Crystal, Space group, Case, Method, Result, measured
zinc-blende ZnO, -, "+2.4% uniaxial strain along [110], other dimensions held", GW (G₀W₀@PBE), calculated band gap 1.7 eV, "unstrained ZnO (zinc blende, F-43m): band gap 3.27 eV"
beta-cristobalite SiO2, "I-42d, No. 122", +1% uniaxial strain along [001], r2SCAN, hole mass (harmonic mean over directions) 3.182 m_e, -